Calculated properties

compound & space group & system & lab value & method & remark & result \\
\hline
NaTiNBr & R3m & (11$\bar{2}$0)-plane biaxial strain: +1% & - & DFT (PBEsol) & - & magnetic moment per atom 0.2 Bohr magnetons per atom \\
BaZnNF & P4/nmm & - & - & SevenNet-0 (machine-learned potential) & - & bulk elastic modulus 63 GPa \\
InGaSeTe & Cm & (100)-plane biaxial strain: -1% & - & MS2 & - & average DOS within approximately ±0.4 eV of the Fermi level 0.396 states/eV per atom \\
SnGeBi$_{2}$Sb$_{2}$S$_{8}$ & P2 & - & - & hybrid DFT (HSE06) & doubtful: the step to a band edge, which was taken from another method's bands, may not hold here & calculated electronic band gap 0.0 eV \\
Lu2CaS4 & Fd-3m & - & - & DFT (PBE) & - & ν (Hill average) 0.382; longitudinal acoustic velocity (polycrystalline average) 4.162 km/s; transverse acoustic velocity v$_{T}$ in polycrystalline form 1.822 km/s; θ$_{D}$ from elastic constants 206.9 K \\
Au-Li-Zn compound AuLiZn$_{2}$ & Fm$\bar{3}$m & - & - & DFT (PBEsol) & - & average DOS within approximately ±0.2 eV of the Fermi level 0.259 states/eV per atom; avg. Fermi velocity v$_{F}$ 12.45 10⁵ m/s \\
indium gallium selenide InGaSe$_{2}$ & R3m & - & - & MACE-MPA-0+D3(BJ) (machine-learned potential) & - & bulk elastic modulus 34 GPa \\
Mo$_{2}$SeS$_{3}$ & - & nanosheet, +1.6% in-plane biaxial strain & - & DFT (PBE) & - & calculated smallest valence-to-conduction band gap at the same k-point 1.623 eV \\
BiI3 & P-3 & - & BiI3 (layered rhombohedral): band gap 1.67 eV (indirect) & HSE06@PBE & - & calculated electronic band gap 3.1 eV \\
1T-hafnium disulphide & P$\bar{3}$m1 & - & - & DFT (PBE) & - & electron band mass 0.55 m₀ \\
HfNb2CN2 & I4mm & - & - & DFT-LDA & - & average DOS within approximately ±0.2 eV of the Fermi level 0.305 states/eV per atom \\
NaZn$_{2}$BO$_{3}$F$_{2}$ & C2 & P = 5 GPa & - & LAK & doubtful: it includes the strain energy of another functional's geometry & enthalpy difference with respect to the R32 structure -95.24 meV atom⁻¹ \\
tantalum manganese boride Ta$_{3}$Mn$_{2}$B & P4$_{1}$32 & - & - & DFT (PBE) & - & magnetic moment per atom 0.0 Bohr magnetons per atom \\
lead hafnium titanium oxide Pb$_{2}$HfTiO$_{6}$ & P4/mmm & - & - & DFT (r2SCAN) & - & atomic volume 13 A^3/atom \\
Y2CdZrO6 & P21/c & - & - & HSE06@PBE & - & calculated smallest valence-to-conduction band gap at the same k-point 3.434 eV \\
Au$_{4}$O$_{3}$S$_{3}$ & C2 & (001)-plane biaxial strain: +2% & - & vdW-DF-C09 & - & calculated electronic band gap 0.1 eV \\
rubidium potassium chloride Rb$_{2}$K$_{3}$Cl$_{5}$ & C2/m & (001)-plane biaxial strain: -1% & - & DFT (PBEsol) & - & strain energy per atom 0.998 meV atom⁻¹; half-trace of the in-plane stress tensor (compression negative) -0.365 GPa \\
La3Al3N2O6 & Cm & - & - & mBJ & - & calculated electronic band gap 3.5 eV \\
Ir-Mn compound IrMn & P4/mmm & (001)-plane biaxial strain: -2.4% & - & DFT-LDA & - & average DOS within approximately ±0.4 eV of the Fermi level 1.077 states/eV per atom; maximum site-projected spin moment 1.093 Bohr magnetons; strain energy per atom 26.77 meV atom⁻¹; half-trace of the in-plane stress tensor (compression negative) -15.10 GPa \\
mercury(I) bromide & I4/mmm & uniaxially strained by -1.6% along [100] & - & optB88-vdW & - & orientationally averaged effective hole mass (harmonic average) 0.671 m₀ \\
InGa3P4 & R3m & - & - & LAK & doubtful: it includes the strain energy of another functional's geometry & formation energy from the elements -0.5 eV/atom \\
Pt-Cu compound PtCu$_{5}$ & P4/mmm & - & - & DFT (PBE) & - & formation energy from the elements 0.0 eV/atom \\
hafnium zirconium carbide HfZrC$_{2}$ & R$\bar{3}$m & - & - & DFT (PBE) & - & atomic volume 13 A^3/atom \\
yttrium gallium aluminum nitride YGa$_{2}$AlN$_{4}$ & P$\bar{4}$2m & - & - & LAK & - & calculated smallest valence-to-conduction band gap at the same k-point 3.046 eV \\